Calculated properties

HfO$_8$Ta$_3$ (space group Pmmm, orthorhombic) by DFT-r2SCAN => formation energy per atom -3.05 eV atom⁻¹